DFT results

[DD-r²SCANH with spin-orbit coupling] Al₂MgSe₄ in R-3m: lowest direct band-to-band transition energy minus band gap in DD-r2SCANH = 0.00 eV
[DD-r²SCANH] NaSiB₃ in R-3m: lowest direct band-to-band transition energy minus band gap in DD-r2SCANH = 0.16 eV
[DD-r²SCANH with spin-orbit coupling] scheelite-type ZnCaF₄: lowest direct band-to-band transition energy minus band gap in DD-r2SCANH = 0.00 eV
[DD-r²SCANH with spin-orbit coupling] CuCs₃SiTe₃Se in Cm: lowest direct band-to-band transition energy minus band gap in DD-r2SCANH = 0.01 eV
[DD-r²SCANH with spin-orbit coupling] CsRbGa2TaO5(AsO4) in P212121: lowest direct band-to-band transition energy minus band gap in DD-r2SCANH = 0.00 eV
[DD-r²SCANH with spin-orbit coupling] Ag2Al2Se3S in C2: lowest direct band-to-band transition energy minus band gap in DD-r2SCANH = 0.00 eV
[DD-r²SCANH with spin-orbit coupling] AgYO₂ in R-3m: lowest direct band-to-band transition energy minus band gap in DD-r2SCANH = 0.53 eV
[DD-r²SCANH with spin-orbit coupling] Cu2ZnI4 in I-42m: lowest direct band-to-band transition energy minus band gap in DD-r2SCANH = 0.00 eV